Simulation summary

According to LDA, a neutral indium-site vacancy (VIn) (site 1 of 7) in In7GaTe3Se5 (P3m1) (48-atom host supercell, chemical potentials taken from the elemental phases) (remark: doubtful: it includes the strain energy of another functional's geometry) has a formation energy of 3.0 eV.
According to GGA-PBEsol, a neutral magnesium-site vacancy (VMg) in Mg2Pt5Sb (Pbam) (32-atom host supercell, chemical potentials taken from the elemental phases) has a formation energy of 2.2 eV.
According to HSE06, a neutral lanthanum antisite on the barium site (LaBa) in BaCa2LaNi (P4/mmm) (30-atom host supercell, chemical potentials taken from the elemental phases) (remark: doubtful: it includes the strain energy of another functional's geometry) has a formation energy of 0.3 eV.
According to HSE06, a neutral strontium-site vacancy (VSr) in Ba8Sr2Ca (P-1) (33-atom host supercell, chemical potentials taken from the elemental phases) (remark: doubtful: it includes the strain energy of another functional's geometry) has a formation energy of 1.0 eV.
At the PET-OMat-S (machine-learned potential) level, a neutral yttrium antisite on the iridium site (YIr) (next to 3 Y and 6 Zn) in YIrZn (P31m) (27-atom host supercell, chemical potentials taken from the elemental phases) shows a formation energy of 2.9 eV.
At the PET-OMat-S (machine-learned potential) level, a neutral vanadium-site vacancy (v_V) (next to 6 N) in Nb2VCN2 (P3m1) (48-atom host supercell, chemical potentials taken from the elemental phases) shows a formation energy of 1.8 eV.
According to r2SCAN+rVV10, a neutral cobalt antisite on the copper site (CoCu) (site 4 of 5) in Co2NiCu5 (Pmm2) (32-atom host supercell, chemical potentials taken from the elemental phases) has a formation energy of 0.3 eV.
At the r²SCAN level, a neutral zinc-site vacancy (VZn) in Zr3Co2Zn (P4/mmm) (24-atom host supercell, chemical potentials taken from the elemental phases) (remark: doubtful: the cells may be in different spin or electronic states, so their differences needn't come from the stated change) shows a formation energy of -1.3 eV.
At the AM05 level, a neutral Co-on-Ru antisite (site 1 of 4) in Ru7CoAl8 (Cmmm) (32-atom cell, from the pure elements) (remark: doubtful: it includes the strain energy of another functional's geometry) shows a formation energy of 0.0 eV.
According to HSE06, a neutral zinc antisite on the beryllium site (ZnBe) (site 1 of 2) in Be2Cd2Zn3S7 (Cm) (42-atom host supercell, chemical potentials taken from the elemental phases) (remark: doubtful: it includes the strain energy of another functional's geometry) has a formation energy of 0.3 eV.
According to LAK, a neutral Ge vacancy (site 7 of 7) in Sn5Ge7 (P3m1) (36-atom cell, Sn-rich) (remark: doubtful: it includes the strain energy of another functional's geometry) has a formation energy of 1.8 eV.
At the PET-MAD-S 1.6 (machine-learned potential) level, a neutral nitrogen self-interstitial (N_i) in Zr3N2 (R-3c) (N-rich environment, 30 atoms per supercell) shows a formation energy of -3.3 eV.
At the SOGGA level, a neutral Fr vacancy in FrInO2 (I-42d) (32-atom cell, from the pure elements) (remark: doubtful: it includes the strain energy of another functional's geometry) shows a formation energy of 3.6 eV.
According to LDA, a neutral oxygen self-interstitial (O_i) in Y6IrO12 (R-3) (38-atom host supercell, chemical potentials taken from the elemental phases) (remark: doubtful: it includes the strain energy of another functional's geometry) has a formation energy of 0.4 eV.
At the SevenNet-l3i5 (machine-learned potential) level, a neutral cobalt-site vacancy (VCo) in CoMoP2 (P63/mmc) (32-atom host supercell, chemical potentials taken from the elemental phases) shows a formation energy of 0.8 eV.
At the r2SCAN-L level, a neutral scandium-site vacancy (VSc) in ScHfMo4 (F-43m) (24-atom host supercell, chemical potentials taken from the elemental phases) (remark: doubtful: it includes the strain energy of another functional's geometry) shows a formation energy of 5.0 eV.
At the HSE06 level, a neutral Pd-on-Au antisite in PdAuO2 (P63/mmc) (32-atom cell, from the pure elements) (remark: doubtful: it includes the strain energy of another functional's geometry) shows a formation energy of -0.5 eV.
According to r²SCAN, a neutral carbon-site vacancy (VC) (next to 6 Ti) in TaTi3C4 (Pm-3m) (32-atom host supercell, chemical potentials taken from the elemental phases) (remark: doubtful) has a formation energy of 0.9 eV.
At the LDA level, a neutral Ir vacancy (next to 10 Ir and 2 Pt) in Ir7Pt (Fm-3m) (32-atom cell, Ir-rich) shows a formation energy of 1.6 eV.
At the PBEsol+D3(BJ) level, neutral interstitial nitrogen (N_i) in SrCaSi (P31m) (27-atom host supercell, chemical potentials taken from the elemental phases) (remark: doubtful: it includes the strain energy of another functional's geometry) shows a formation energy of -2.0 eV.
According to GGA-PBEsol, a neutral nitrogen-site vacancy (VN) (site 4 of 4) in Sc6AlN7 (C2/m) (42-atom host supercell, chemical potentials taken from the elemental phases) has a formation energy of 2.9 eV.
According to GGA-PBEsol, a neutral Rh vacancy (site 3 of 3) in Rh5Ni2 (I4/mmm) (35-atom cell, Ni-rich) has a formation energy of 2.0 eV.
According to r2SCAN+SOC, a neutral zirconium-site vacancy (VZr) (site 5 of 5) in HfZr12Al3 (P4/mmm) (32-atom host supercell, chemical potentials taken from the elemental phases) has a formation energy of 2.3 eV.
According to GGA-PBEsol, a neutral lanthanum-site vacancy (VLa) (next to 4 S, 1 Se and 4 Te) in a sheet of La2SeSTe4 (32-atom host supercell, chemical potentials taken from the elemental phases) (remark: doubtful) has a formation energy of 6.9 eV.